DFT results

SF$_{4}$ on unpassivated TiN(100), coverage 0.86 per nm², reacted: split into SF (on Ti) and 3 × F (on Ti), 3 S-F bonds opened | r²SCAN+rVV10 | net atomic (Bader) charge on the original adsorbate atoms -2.51 e | ΔWF on adsorption 2.09 eV
adsorbed ClF$_{3}$ on bare Mo(110), coverage 0.89 per nm², reacted: split into Cl (on Mo) and 3 × F (on Mo), 3 Cl-F bonds opened | r²SCAN+rVV10 | net atomic (Bader) charge on the original adsorbate atoms -2.89 e | ΔWF on adsorption -0.06 eV